Computed values

- rock-salt ZrN (space group Fm-3m): DFT (LDA) N(E) within ~0.2 eV of E_F 0.323 states/eV per atom, average band velocity magnitude at E_F 10.45 10⁵ m/s
- PbI2, sheet: DFT-r2SCAN electron affinity χ 3.75 eV